Computed values

At the r2SCAN with HSE06 band edges level, Er on Al's site in Al7BN8 (Cm) (an ordered alloy, on the 4b site with 4 N neighbours at a mean 1.90 Å) (remark: the carriers may be the host's own; the host's gap may be too narrow; 4f levels left out) shows a transition level (0/2+) above Ev of 1.08 eV and a transition level (0/2+) below Ec of 4.00 eV. At the r²SCAN level, Hf on Al's site next to interstitial H in α-Al2O3 (R-3c) (net spin 1 μB at charge +1 and 0 μB at charge 0) (remark: one charge is never the lowest (negative U); this method missed its lab check) shows a donor level (0/+) above Ev of 2.41 eV and a donor level (0/+) below Ec of 4.74 eV. According to r2SCAN+rVV10, a vacancy of Pt beside an adatom of H in free-standing monolayer 1T-PtSe2 (remark: depends on the cell's size; an unsure charge correction; such values missed their lab check) has a double donor level (+/2+) above Ev of -0.75 eV, a double donor level (+/2+) below Ec of 2.32 eV and a (+2/+1) transition level referenced to vacuum of -6.70 eV. At the r2SCAN with HSE06 band edges level, a W substitutional on Al (WAl) in ordered Ga0.25Al0.75P (P-43m, no. 215) (alloy with ordered site occupancies) (remark: spin-orbit coupling matters here, and is left out; less sure for a partly filled d or f shell) shows a donor level (0/+) above Ev of 1.45 eV, a donor level (0/+) below Ec of 0.85 eV, an acceptor level (−/0) above Ev of 2.14 eV and an acceptor level (−/0) below Ec of 0.17 eV. According to r2SCAN+rVV10 with spin–orbit coupling, an adatom of Ti on free-standing monolayer WSe2 (2H) under 4% biaxial tension (remark: a shallow level, mostly set by the cell's size; depends on the cell's size; the same atoms are lower as another defect; such values missed their lab check) has a donor level (0/+) above Ev of 0.58 eV, a donor level (0/+) below Ec of 0.38 eV and a (+1/0) transition level referenced to vacuum of -4.68 eV. According to r²SCAN, an excess Ti atom in non-crystalline HfSiO4 (energetically preferred site of each cell, arithmetic mean over cells) (remark: not checked against measurements; a learned potential made the glass) has a transition level (3+/4+) above Ev of 1.87 eV, a triple donor level (2+/3+) above Ev of 2.58 eV and a transition level (0/2+) above Ev of 3.56 eV. At the r²SCAN level, Zr on Si's site next to interstitial Li in α-quartz SiO2 (P3221) (net spin 0 μB at charge +1 and 1 μB at charge 0) (remark: this method missed its lab check) shows a donor level (0/+) above Ev of 5.27 eV and a donor level (0/+) below Ec of 1.33 eV. At the DD-r2SCAN level, a vanadium substitutional on Al in rhombohedral lanthanum aluminum oxide (R-3c, no. 167) (total magnetization (μB): 0 for q = +2, 1 for q = +1) shows a double donor level (+/2+) above Ev of 1.83 eV and a double donor level (+/2+) below Ec of 4.42 eV. According to r2SCAN+rVV10, adsorbed Cr atom (Cr_ad) on free-standing monolayer 1T-HfS2 (remark: such values missed their lab check) has an acceptor level (−/0) above Ev of 1.71 eV, an acceptor level (−/0) below Ec of -0.08 eV and a (0/-1) transition level referenced to vacuum of -5.00 eV. According to HSE06, the Zn-vacancy pair (ZnIn–VIn) in bixbyite indium sesquioxide (Ia-3, no. 206) (In sites with 6 O ligands, mean bond length 2.18 Å, and 6 O ligands, mean bond length 2.19 Å, net spin moment 2 μB when the charge is 0 and 1 μB when it is -1) has an acceptor level (−/0) above Ev of 1.67 eV and an acceptor level (−/0) below Ec of 0.93 eV. According to DD-r2SCAN, Mg on Ga's site next to P on N's site in wurtzite GaN (P63mc) (in its lowest form at each charge) (remark: the pair may not be bound; not checked against measurements) has an acceptor level (−/0) above Ev of 1.32 eV, a pressure coefficient of the (0/-1) charge transition level with respect to the valence band edge of 3 meV/GPa and a d(EC − ET)/dp, 0/-1 level of 34 meV/GPa. According to HSE06 on r2SCAN geometries, an excess Ru atom in non-crystalline Sc2O3 (energetically preferred site of each cell, arithmetic mean over cells) (remark: not checked against measurements; a learned potential made the glass) has a transition level (3+/4+) above Ev of 1.80 eV, a triple donor level (2+/3+) above Ev of 2.60 eV, a double donor level (+/2+) above Ev of 3.12 eV, a donor level (0/+) above Ev of 3.64 eV and an acceptor level (−/0) above Ev of 4.35 eV.